With B3LYP-D4/C-PCM, we obtain for the first transition state in the aqueous cleavage of the Si-Si bond of SiH2-Si on an edge of a ten-atom cage cut from silicon and capped with H, as on a (100) face (a cluster model of silicon) by HF2⁻ (3 further explicit waters, etchant at 1 mol/L, associative path; at this point: Si-F forms and 2 H transfers) a length of the Si–Si bond to the leaving group of 2.347 Å, a magnitude of the unstable-mode frequency of 164 cm^-1, a Si-F distance (forming bond) of 2.174 Å and an angle of the bond being formed to the leaving-group bond of 85 °.
With RPBE ΔSCF on r2SCAN+rVV10 geometries, we obtain for a Ga atom (bonded to 3 C, and to N of the surface) of intact adsorbed GaEt3 on clean TiN(100) surface (adsorbate coverage of 0.86 per nm²) (remark: not checked against measurements; the hole is probably overscreened in this small cell) a core-level Ga 2p3/2 binding-energy shift (relative to Ga bonded to 3 C in gaseous GaEt3, after adding the adsorbate-free surface's work function) of -2.78 eV.
Calculations on Si–O bond cleavage in Si(OSiH₃)(OH)₂-OSiH₃ (a cluster model of SiO₂) by F⁻ in aqueous solution (3 additional explicit water molecules, 1 M etchant, associative mechanism) with LC-ωPBE-D3(BJ)/SMD//B3LYP-D4 (remark: this method missed its lab check) yield a Gibbs energy of activation at 25 °C taken as the largest increase from the reactants or any preceding minimum of 78.0 kJ/mol and a lg(k/s⁻¹) per bond from Eyring theory at 25 °C and c(etchant) = 1 mol/L of -0.9.
With HSE06 hybrid DFT, we obtain for polar orthorhombic (Pca21) ZrO2 with Al on 12.5% of the cation sites and compensating vacancies on 3.12% of the O sites, with the dopants filling adjacent cation planes in turn, normal to the polar phase's a axis (stress-free, Zr28Al4O62 cell) (remark: not checked against measurements; the polar phase is strongly distorted) a lattice constant a of 5.223 Å, a unit-cell edge b of 5.018 Å and a cell length c of 5.070 Å.
Calculations on the initial uptake of tricarbonyl(trimethylenemethane)ruthenium after the inhibitor C6H6 (100 Pa; a full layer wherever it stays) on clean ruthenium (0001) versus OH-terminated amorphous SiO₂ (4.1 OH/nm²) (P_prec = 10 Pa) with transition-state theory on rev-vdW-DF2//r2SCAN+rVV10 (no better than guessing on published processes) (remark: this method missed its lab check on sticking probabilities; first steps on ideal surfaces, not a film's selectivity; one patch of a glass that a learned potential made; the reference surface relaxed to a lower form; the slab has a lower form; this approach missed its lab check on selectivity; uptake on Ru(0001) is rough) yield a log10[uptake rate on Ru(0001) / uptake rate on SiO₂] at 150 °C of -7.3.
Calculations on the reaction Ru(cymene)(tmm)(g) + 38 O3(g) → Ru(s) + 14 CO2(g) + 38 O2(g) + 10 H2O(g) (cymene: p-cymene, tmm: trimethylenemethane) with optB88-vdW//rev-vdW-DF2 (remark: this method missed its lab check, putting depositions too far uphill) yield a reaction energy from total electronic energies of -130.56 eV, a reaction free energy at 200 °C with each gas at 1 bar of -145.88 eV, a reaction free energy at 300 °C with each gas at 1 bar of -149.21 eV and a reaction free energy at 400 °C with each gas at 1 bar of -152.45 eV.
Calculations on gaseous PH(OH) (name: hydrido(hydroxo)phosphorus) with ωB97X-D3(BJ) yield a distance from the phosphorus centre to a ligand hydrogen atom of 1.420 Å, a P–O separation of 1.651 Å and a H-P-O bond angle of 94 °.
With r2SCAN on HSE06 geometries, we obtain for the iron–hydrogen complex (Feᵢ–Hᵢ) in diamond cubic elemental silicon (charge +1, spin 1, about Cs symmetry, nucleus: Si with 1 H at 1.64 Å, 4 Si at 2.36 to 2.55 Å and 1 Fe at 2.44 Å, 2.44 Å from the atom with the most spin) (remark: the isotropic part lacks core polarization) an isotropic ²⁹Si hyperfine parameter A_iso of 19.7 MHz and a b(²⁹Si) (A∥ = a + 2b) of -2.73 MHz.